Computed values

When WO3 (space group P-421m) is calculated with r2SCAN meta-GGA, the calculated E_gap is 1.49 eV. In experiments on WO3 (P21/c), the band gap is 2.7 eV (indirect). We ran GGA-PBEsol on K2 O1 Se1 (space group P63mc) (ε = +1.6% along [0001], all other strain components zero) and found that its calculated E_gap is 0.85 eV.